Computed values

compound & space group & theory & remark & highest phonon wavenumber at q = 0 (without LO–TO splitting) [1/cm] \\
\hline
rhombohedral AuAgCd$_6$ & No. 166 & PET-OMAD-S (machine-learned potential) & without LO-TO splitting & 136 \\